r²SCAN+rVV10 predicts that a gain peak (mostly the Si-H stretch of SiH2 bonded to C and Ge) in the infrared difference spectrum (after less before, reacting groups only, field normal to the surface, 20 cm-1 line width) of the step SiH3CH3(g) → SiH2CH3* + H* (at the two atoms of one dimer (bare Ge and bare Ge)) on otherwise H-covered Si(001)-2×1 (2.4 nm² cell) (remark: not checked against measurements; this method's intensities are noisy on Si and Ge, and weak ones by twofold or more; the product may have lower forms) has an increase in infrared intensity per cell (equivalent single line of the same height) of 33 km/mol.